At the DFT-HSE06 level, Ge2NiRuSm (I-4m2) (remark: doubtful: the cell isn't fully relaxed) shows a DOS near EF (about ±0.2 eV) of 0.455 states/eV per atom, a DOS spin polarization near EF of 28.98 % and a maximum site-projected spin moment of 5.265 μ_B. According to TM, FeSc2Si2 (Immm) has a DOS near EF (about ±0.2 eV) of 0.623 states/eV per atom. According to DFT-r2SCAN, Pd5V (Cmmm) (-2.4% biaxial strain in the (100) plane, other dimensions held) has a DOS near EF (about ±0.2 eV) of 0.947 states/eV per atom, a DOS spin polarization near EF of 45.70 %, a maximum site-projected spin moment of 1.413 μ_B, an E_strain of 22.46 meV/atom and a mean in-plane normal stress in the tension-positive convention of -10.89 GPa. According to DFT-HSE06, LaSiZr2 (Cmcm) has a DOS near EF (about ±0.2 eV) of 0.832 states/eV per atom. According to DFT-r2SCAN, Ti3Pd5 (P4/mmm) has a DOS near EF (about ±0.2 eV) of 0.630 states/eV per atom. At the r2SCAN-L level, Ni2In (Cmcm) (+3% uniaxial strain along [100]) shows a DOS near EF (about ±0.2 eV) of 0.719 states/eV per atom. According to WC, HfTi2C (Cmmm) has a DOS near EF (about ±0.2 eV) of 0.807 states/eV per atom and a mean Fermi velocity ⟨vF⟩ of 2.801 10⁵ m/s. According to DFT (LDA), Ba2CaAu (Pmmn) (-2.4% biaxial strain in the (100) plane, other dimensions held) has a DOS near EF (about ±0.2 eV) of 1.123 states/eV per atom. At the DFT-PBEsol level, GeNi2 (P-62m) (+2% biaxial strain in the (0001) plane) shows a DOS near EF (about ±0.2 eV) of 0.513 states/eV per atom, an E_strain of 6.221 meV/atom and a mean in-plane normal stress in the tension-positive convention of 3.715 GPa. At the AM05 level, CoNiAg2 (P-6m2) shows a DOS near EF (about ±0.2 eV) of 1.177 states/eV per atom, a DOS spin polarization near EF of -63.62 % and a maximum site-projected spin moment of 1.822 μ_B. At the LAK level, PdTi5 (P4/mmm) (+1.6% uniaxial strain along [001]) shows a DOS near EF (about ±0.2 eV) of 1.020 states/eV per atom. According to HSE12s, Sc3CoGa3Ge2 (P-62m) (+1.5% uniaxial strain along [1-100], other dimensions held) has a DOS near EF (about ±0.2 eV) of 0.210 states/eV per atom, an E_strain of 2.189 meV/atom and a tension-positive uniaxial stress of 2.752 GPa. At the MS-B86bl level, Al4CuMn3 (Pmmm) (+1.2% biaxial strain in the (001) plane) shows a DOS near EF (about ±0.2 eV) of 0.587 states/eV per atom, a DOS spin polarization near EF of -50.15 % and a maximum site-projected spin moment of 2.526 μ_B. According to DFT (LDA), VHf2TaSi4 (Pmmm) (at 12 GPa) has a DOS near EF (about ±0.2 eV) of 0.484 states/eV per atom. At the DFT-HSE06 level, Al2CoGa (Cmcm) (-2% biaxial strain in the (010) plane) shows a DOS near EF (about ±0.2 eV) of 0.208 states/eV per atom, an E_strain of 6.522 meV/atom and a mean in-plane normal stress in the tension-positive convention of -4.066 GPa. At the DFT-HSE06 level, Al3Ge2In3Ni (P-62m) shows a DOS near EF (about ±0.2 eV) of 0.282 states/eV per atom, an arithmetic mean of the Voigt and Reuss shear moduli of 31.35 GPa, an aggregate Young's modulus Y (VRH) of 82.53 GPa, a C11 of 111.2 GPa, a C12 of 65.84 GPa and a C13 of 47.58 GPa.